Simulation summary

amorphous InGaZnO4, In atom (bonded to 6 O; 2.28 Å from the defect) at an O vacancy (charge +2; the missing O was bonded to 1 In and 3 Zn; nearest metals Zn at 2.0 Å, Zn at 2.1 Å, In at 2.3 Å, Zn at 2.6 Å and In at 3.2 Å)
functional: r2SCAN
remark: not checked against measurements; a learned potential made the glass; without the cell's charged background, about 0.2 eV higher per unit of positive charge; with the core hole its sign may differ
In 1s binding energy shift without final-state effects, relative to the In average in the defect-free film: 0.48 eV
initial-state indium 1s core-electron binding energy minus that of the same atom without the defect: 0.56 eV

gaseous Zn(CH2tBu)Cl, name: chloro(neopentyl)zinc
functional: binary-encounter-Bethe (BEB) theory on Hartree-Fock orbitals with an ωB97M-V threshold
remark: not checked against measurements
σ_ion (total, electron impact, 10 eV): 0.00410 Å²
σ_ion (total, electron impact, 12 eV): 0.305 Å²
σ_ion (total, electron impact, 15 eV): 2.00 Å²
σ_ion (total, electron impact, 20 eV): 6.13 Å²
σ_ion (total, electron impact, 30 eV): 12.2 Å²
σ_ion (total, electron impact, 50 eV): 17.4 Å²

orthorhombic Al2Ba3Sn2 (space group Immm, orthorhombic), r2SCAN-optimized geometry with lattice parameters a < b < c
functional: HSE06 + Boltzmann transport with a constant mean free path
remark: not checked against measurements
transverse orbital magnetoresistance Δρ/ρ at Bλ = 100 T nm (averaged over three axes): 0.92 %
transverse orbital magnetoresistance Δρ/ρ at Bλ = 1000 T nm (averaged over three axes): 45 %
orbital LMR at B × MFP = 100 T nm (mean of three axes): 0.26 %
orbital LMR at B × MFP = 1000 T nm (mean of three axes): 7.7 %

methylated amorphous SiO2 (a model of SiOCH), with 2.8 Si-CH3 and 1.4 OH per nm², reaction Ru(tmm)(CO)3 → Ru(tmm)(CO)2* + CO (Ru(tmm)(CO)3 = tricarbonyl(trimethylenemethane)ruthenium), 1.45 nm² cell
functional: HSE06-D3(BJ)//r2SCAN+rVV10
remark: r2SCAN+rVV10 missed its lab check on barriers; one patch of a glass that a learned potential made; the slab may have a lower form
activation barrier from the adsorbed state: 1.85 eV
ΔE‡ relative to the separated reactants: 1.16 eV

Cu substituting for Pt in free-standing monolayer 1T-PtSe2
functional: r2SCAN+rVV10
stable charge state at midgap Fermi level: 0.00 e

amorphous 1:3:2 indium-gallium-zinc oxide, Zn atom (bonded to 4 O at 1.89 to 2.01 Å), pristine, quenched model 1
functional: r2SCAN
remark: such values missed their lab check; a learned potential made the glass; the sign means little, as η is near 1
⁶⁷Zn NQCC (C_Q): 16.9 MHz
quadrupolar asymmetry parameter ηQ: 0.93

one Ti atom on free-standing graphene with a six-atom hole (one ring) whose 6 rim atoms are replaced by N
functional: r2SCAN+rVV10
remark: not checked against measurements; the atom falls into the opening, which then holds it; leaving the opening costs more
through-sheet diffusion barrier from where the atom lands: 0.00 eV

gas-phase dissociation GeMe3(SiMe3) → GeMe3 + SiMe3
functional: r2SCAN-D4//ωB97X-D3(BJ)
remark: not checked against measurements
bond cleavage energy at 0 K: 3.02 eV

the gas-phase reaction [AlH2(NH2)]2 → 2 AlH2(NH2)
functional: a collision-limit estimate on ωB97M-V//PBE0-D3(BJ)
remark: not checked against measurements
upper-bound log10 k(p→∞) at 200 °C, with k in s⁻¹: -6.3
upper-bound log10 k(p→∞) at 300 °C, with k in s⁻¹: -1.9
upper-bound log10 k(p→∞) at 400 °C, with k in s⁻¹: 1.2

amorphous 2:1:1 indium-gallium-zinc oxide, In atom (neighbours O at 2.13, 2.15, 2.21, 2.23, 2.27 and 2.37 Å; nearest metal Zn at 3.08 Å; 4.11 Å from the defect) at an O vacancy (charge +1; the missing O was bonded to 1 In, 1 Ga and 1 Zn; nearest metals Ga at 1.7 Å, In at 1.9 Å, Zn at 2.0 Å, Ga at 3.2 Å and Zn at 3.5 Å)
functional: HSE06 on r2SCAN geometries
remark: not checked against measurements; a learned potential made the glass; this method's Ga and In couplings were 30 to 70% too small in two measured radicals; the isotropic part lacks core polarization; this form is never the stable one in HSE06
isotropic hyperfine parameter a for In-115: 52.7 MHz
principal value of A(¹¹⁵In) with the smallest magnitude: 51.6 MHz
A_mid(¹¹⁵In) (hyperfine principal value of intermediate magnitude): 51.8 MHz
strongest principal hyperfine coupling to the indium-115 nucleus: 54.7 MHz

clean monoclinic ZrO2(-111) surface, S atom (bonded to H and C, and to Zr of the surface; donating an H bond to O) of intact adsorbed EtSH, areal coverage of 0.75 per square nanometer
functional: HSE06 ΔSCF on r2SCAN+rVV10 geometries
remark: not checked against measurements
S 2p3/2 binding energy shift vs. S bound to H and C in gaseous EtSH: -0.82 eV

SrCu2Si2 (space group I4/mmm), (101) top surface, current in that plane and perpendicular to [010], single crystal with fully diffuse surfaces
functional: r2SCAN + a Boltzmann size-effect model
remark: not checked against measurements; its bulk resistivity comes from a calculation that missed its lab check
thin-film resistivity at 295 K and 5 nm thickness: 17.6 μΩ·cm
thin-film resistivity at 295 K and 10 nm thickness: 13.1 μΩ·cm
thin-film resistivity at 295 K and 20 nm thickness: 10.6 μΩ·cm

MnO(OH)2(g) dissociating to MnO(OH)(g) and OH(g)
functional: B2GP-PLYP-D3(BJ)//ωB97X-D3(BJ)
remark: not checked against measurements; spin-contaminated
bond cleavage energy at 0 K: 2.65 eV

wurtzite AlN containing 29.2 at.% scandium relative to total cations, cell and ions relaxed to zero stress, single Al34Sc14N48 SQS cell
functional: r2SCAN+rVV10
average AIM (Bader) charge of Al: 2.50 e
average AIM (Bader) charge of Sc: 1.88 e
average AIM (Bader) charge of N: -2.32 e

H2Se adsorbed on H-terminated Si(111), with one H on each top Si atom, molecular adsorption, coverage 0.87 nm⁻²
functional: HSE06-D3//r2SCAN+rVV10
remark: not checked against measurements
adsorption energy (negative if bound): -0.20 eV

reaction WO2Cl2* + Si* → WO2Cl* + SiCl* on Si-terminated tetragonal WSi2(112)
functional: rev-vdW-DF2
remark: this method missed its lab check; the surface itself rearranges
E_act vs. separately adsorbed reactants: 0.75 eV